Simulation summary

O6TaV2 (space group P1, no. 1) | r2SCAN+U | principal EFG component Vzz at the Ta site 31.6 ×10²¹ V/m² | Ta quadrupolar asymmetry parameter ηQ 0.55 | magnitude of CQ(Ta) 2420 MHz | frequency of the uppermost Ta NQR line 502 MHz
Br12V2W (space group C2/m, no. 12) | r2SCAN+U+rVV10 | rigidity modulus 10.8 GPa | E 26.8 GPa | Poisson coefficient 0.24 | D_calc 4.84 g/cm3 | B 16.8 GPa | universal anisotropy index A^U 0.53